## LiUO3 (R3c), Pb substituting for Li, 1 in 8
PBEsol results
lattice constant a: 5.536 Å
lattice constant c: 14.89 Å
mean distance from the doped site to its 3 nearest neighbours: 2.370 Å
change in volume per atom: 4.753 %

## 2H-copper(I) aluminate, substitutional tantalum impurity at the copper site, 25% Ta substitution
r2SCAN results
lattice constant a: 2.853 Å
lattice constant c: 11.57 Å
mean distance from the doped site to its 2 nearest neighbours: 2.138 Å
change in volume per atom: 3.023 %

## CoPdAu2In (P3m1)
r2SCAN results
lattice constant a: 4.310 Å
lattice constant c: 5.666 Å

## Ga$_{3}$AlN$_{3}$P (Pm, #6), substitutional silicon impurity at the gallium site (site 1 of 3), substitution level 1/12
r2SCAN results
lattice constant a: 5.398 Å
lattice constant b: 3.323 Å
lattice constant c: 5.824 Å
mean distance from the doped site to its 4 nearest neighbours: 1.898 Å
change in volume per atom: -0.097 %

## In4Au3SnBi (P3m1), Zn substituting for In (site 4 of 4), 1 in 16
r2SCAN results
lattice constant a: 4.642 Å
lattice constant c: 11.87 Å
mean distance from the doped site to its 10 nearest neighbours: 3.171 Å
change in volume per atom: -0.980 %

## Ti$_{2}$In (P6$_{3}$/mmc, #194)
r2SCAN results
lattice constant a: 4.732 Å
lattice constant c: 5.689 Å

## IrAg2NiAl4 (Fmm2)
r2SCAN results
lattice constant a: 6.077 Å
lattice constant b: 6.067 Å
lattice constant c: 12.34 Å
density: 8.389 g/cm³
mean distance to the nearest neighbour: 2.602 Å
mean distance from Ag to its 12 nearest neighbours: 2.775 Å

## ScCu$_{6}$Si$_{2}$ (P4/mmm, #123)
r2SCAN results
lattice constant a: 3.813 Å
lattice constant c: 8.151 Å

## Sr$_{3}$AlO (Pm-3m, #221)
r2SCAN results
lattice constant a: 5.173 Å
density: 3.668 g/cm³
mean distance to the nearest neighbour: 2.801 Å
mean distance from Al to its 12 nearest neighbours: 3.658 Å

## Ta3S4 (P63/m), Cl substituting for S (6-fold site), 1 in 16
r2SCAN results
lattice constant a: 9.714 Å
lattice constant c: 3.339 Å
mean distance from the doped site to its 6 nearest neighbours: 2.714 Å
change in volume per atom: 1.363 %

## Rb4AuICl2 (P2/m), Te substituting for Cl (site 2 of 2), 1 in 8
HSE06 results
lattice constant a: 8.629 Å
lattice constant b: 4.974 Å
lattice constant c: 8.591 Å
mean distance from the doped site to its 6 nearest neighbours: 3.659 Å
change in volume per atom: 2.345 %

## NbSe$_{5}$, ultrathin sheet
PBEsol results
lattice constant a: 3.460 Å
lattice constant b: 12.43 Å
height between the outermost atoms: 4.646 Å